First-principles data

Compound  System  Theory  CN_eff(O)  Average length of bonds to O [Å]
Y/V co-doped orthorhombic Pbcn HfO2 with 3.12% Y and 3.12% V on the cation sites  fully relaxed Hf30YVO64 supercell, one special quasi-random structure  r2SCAN+rVV10  2.8  2.067